Computed values

* triclinic CdP4O11 (#2): r2SCAN+rVV10 net magnetic moment 0.0 μB per atom
* rhombohedral CdSbO3 (#146): r2SCAN meta-GGA net magnetic moment 0.0 μB per atom
* trigonal Th2CeS3 (#164): r2SCAN meta-GGA net magnetic moment 0.0 μB per atom
* hexagonal Ga3Pd2La (#191): DFT (PBEsol) net magnetic moment 0.0 μB per atom
* orthorhombic SnGa2O4F2 (#62): HSE06 hybrid DFT net magnetic moment 0.0 μB per atom
* tetragonal RhRuCaSi2 (#119): r2SCAN meta-GGA net magnetic moment 0.0 μB per atom
* Cu2GaAlTe4 (I-4): HSEsol net magnetic moment 0.0 μB per atom
* rhombohedral NaInC2O6 (#148): r2SCAN meta-GGA net magnetic moment 0.0 μB per atom
* orthorhombic ZrSc4N5 (#71): r2SCAN meta-GGA net magnetic moment 0.0 μB per atom
* Sc3GaO6 (R-3): r2SCAN meta-GGA net magnetic moment 0.0 μB per atom
* aluminate sodalite Al6Sr4O12Se: r2SCAN+rVV10 net magnetic moment 0.0 μB per atom
* tetragonal Y3As2Te (#139): r2SCAN meta-GGA net magnetic moment 0.0 μB per atom
* CaFe2O4-type Y2SrO4: r2SCAN+rVV10 net magnetic moment 0.0 μB per atom
* hexagonal SiP2O7 (#176): r2SCAN meta-GGA net magnetic moment 0.0 μB per atom
* AcIr2Sn2 (P4/nmm): r2SCAN meta-GGA net magnetic moment 0.0 μB per atom
* LaAu4Sn12 (Im-3): r2SCAN meta-GGA net magnetic moment 0.0 μB per atom
* tetragonal ReWTi (#99): r2SCAN meta-GGA net magnetic moment 0.0 μB per atom
* BiAsO4 (P21/c): r2SCAN+rVV10 net magnetic moment 0.0 μB per atom
* tetragonal NbEuNaKO5 (#129): r2SCAN meta-GGA (remark: the magnetic order is undecided) net magnetic moment 0.7 μB per atom
* BaAl2O4 (P6322): r2SCAN+rVV10 net magnetic moment 0.0 μB per atom
* orthorhombic TaBaRbS4 (#62): r2SCAN+rVV10 net magnetic moment 0.0 μB per atom
* CaMnO2Cl (C2/m): r2SCAN meta-GGA net magnetic moment 0.0 μB per atom
* tetragonal AlGaAg2Se4 (#82): r2SCAN meta-GGA net magnetic moment 0.0 μB per atom
* orthorhombic Ca3SrSi4 (#25): r2SCAN meta-GGA net magnetic moment 0.0 μB per atom